Compound, Space group, Functional, First-step weight loss due to O₂ release [%]
Mg2IrO4, C2221, r²SCAN, 10.5